With r²SCAN+rVV10, we obtain for Re single atom on a free-standing 1H-WSe₂ monolayer with a single O-for-Se substitution in the top Se layer (remark: not checked against measurements; a trap on the path costs more to leave; leaving the opening costs more) a crossing barrier from the upper face to the lower face, with the landed adatom as initial state of 0.11 eV and a through-layer migration barrier for an atom landing on the lower face, relative to its landing site of 1.35 eV.
With RPBE on r²SCAN+rVV10 geometries, we obtain for Fe single atom on a free-standing 1H-WS₂ monolayer with a single O-for-S substitution in the top S layer (remark: not checked against measurements; the path crosses beside the opening; assumes that the spin changes freely) a crossing barrier from the upper face to the lower face, with the landed adatom as initial state of 2.41 eV and a through-layer migration barrier for an atom landing on the lower face, relative to its landing site of 2.84 eV.
Calculations on one In atom on free-standing intact monolayer h-BN under 2% biaxial tension with HSE06+rVV10 on r²SCAN+rVV10 geometries (remark: not checked against measurements) yield a cross-layer diffusion barrier starting at the landing site of 8.91 eV.
With RPBE on r²SCAN+rVV10 geometries, we obtain for one calcium atom on free-standing monolayer 1H-WSe₂ with a vacancy of one tungsten and three of its selenium neighbours (cut from the upper face) (remark: not checked against measurements; leaving the opening costs more) a crossing barrier from the upper face to the lower face, with the landed adatom as initial state of 0.83 eV, a through-layer migration barrier for an atom landing on the lower face, relative to its landing site of 0.44 eV and an energy barrier for passing through the monolayer from its lowest-energy site of 0.94 eV.
With HSE06+rVV10 on r²SCAN+rVV10 geometries, we obtain for one Cs adatom on free-standing monolayer 1H-MoS₂ with one Mo replaced by Nb (remark: not checked against measurements) a cross-layer diffusion barrier starting at the landing site of 14.86 eV.
With RPBE on r²SCAN+rVV10 geometries, we obtain for one gallium atom on free-standing graphene with a six-atom hole (one ring) whose 6 rim atoms each carry one fluorine atom (remark: not checked against measurements; a trap on the path costs more to leave) a cross-layer diffusion barrier starting at the landing site of 0.41 eV.
Calculations on atomic fluorine (one atom) on free-standing pristine ML 1H-MoS₂ with HSE06-D3(BJ) on r²SCAN+rVV10 geometries (remark: r2SCAN+rVV10 missed the one such barrier measured; bonds of the sheet break open; the atom probably desorbs more easily than it passes; partly strain, at r2SCAN+rVV10's lattice constant) yield a barrier height for translocation through the sheet starting from where it lands of 3.33 eV.
Calculations on one Hf atom on free-standing monolayer 1H-MoS2 with O in place of both S atoms of one column with rev-vdW-DF2 on r²SCAN+rVV10 geometries (remark: not checked against measurements; the atom pulls one of the sheet's from its place) yield a cross-layer diffusion barrier starting at the landing site of 3.31 eV.
Calculations on a single Cr adatom on free-standing pristine monolayer 1H-MoS₂ under 4% biaxial tensile strain with rev-vdW-DF2 on r²SCAN+rVV10 geometries (remark: not checked against measurements; assumes that the spin changes freely) yield a cross-layer diffusion barrier starting at the landing site of 1.35 eV.
Calculations on one F atom on free-standing graphene with a trivacancy with HSE06-D3(BJ) on r²SCAN+rVV10 geometries (remark: r2SCAN+rVV10 missed the one such barrier measured; only between two bound sites, not for getting free; leaving the opening costs more; partly strain, at r2SCAN+rVV10's lattice constant) yield a barrier height for translocation through the sheet starting from where it lands of 0.10 eV.
With r²SCAN+rVV10, we obtain for a single Ta adatom on free-standing pristine monolayer 1H-MoS₂ under 2% biaxial tensile strain (remark: not checked against measurements; a trap on the path costs more to leave) a cross-layer diffusion barrier starting at the landing site of 0.49 eV.
With rev-vdW-DF2 on r²SCAN+rVV10 geometries, we obtain for V adatom on free-standing 1H-MoTe₂ monolayer with a Mo monovacancy (remark: not checked against measurements; a trap on the path costs more to leave; leaving the opening costs more) a cross-layer diffusion barrier starting at the landing site of 0.00 eV.
With RPBE on r²SCAN+rVV10 geometries, we obtain for 1T-PtS₂ monolayer, free-standing, with adjacent upper-face and lower-face S vacancies at minimum separation and one Nb atom (remark: not checked against measurements; may not be converged; the empty opening is metastable; a trap on the path costs more to leave) a cross-layer diffusion barrier starting at the landing site of 0.46 eV.